Calculated properties

| Compound | Symmetry | System | Theory | Computed energy separation between the highest filled and lowest empty states [eV] |
|---|---|---|---|---|
| Ag3VSe4 | P-43m, cubic | neutral Se_{Ag} defect, 32-atom supercell | GGA-PBEsol | 0.035 |